r2SCAN on r2SCAN+rVV10 geometries gives a Hf atom (bonded to 4 Br, and to 2 O of the surface) of intact adsorbed HfBr4 on HfO2 (amorphous, 6.7 surface OH per nm²) (at a coverage of 0.84/nm²) (remark: one small patch, and a learned potential made the glass) a ground-state partial charge on Hf from Bader analysis of 2.41 e, a Bader charge on core-ionised Hf, counting the hole's positive charge of 2.37 e and a change in adsorbate Bader electron population from the ground state to the core-hole state (overestimates electron transfer) of 0.27.